tetragonal Pt₄Cu₃Ga (I4/mmm) | r2SCAN | ⟨ε2^inter⟩ (800–2500 nm): 33
orthorhombic Cs₂MnV₂O₆Br₂ (Cmm2) | HSE06 | calculated smallest direct gap: 3.17 eV
orthorhombic Y₂CoRh (Amm2) | r2SCAN | ΔEf: -0.43 eV/atom
trigonal RbLiTeCl₆ (P312) | r2SCAN shifted to the HSE06 gap + spin-orbit coupling | refractive index perpendicular to the c axis at 589 nm: 2.04 | nc(589 nm): 2.00